Compound & Case & Functional & Remark & ¹⁷O quadrupole coupling C_Q (eQV_zz/h) [MHz] \\
\hline
a-InGaO (In:Ga = 1:2) & O atom (bonded to 1 In and 3 Ga; 2.84 Å from the defect) at an O vacancy holding one H (charge -1; as H on metal; the missing O was bonded to 3 In and 1 Ga; nearest metals Ga at 1.8 Å, In at 2.2 Å, In at 2.4 Å, In at 2.7 Å and Ga at 2.8 Å) & HSE06 on r2SCAN geometries & such values missed their lab check; a learned potential made the glass; metals trap two of the electrons, and in HSE06 such forms are almost never as stable as charge +1; includes a lasting rearrangement of the glass & 4.62 \\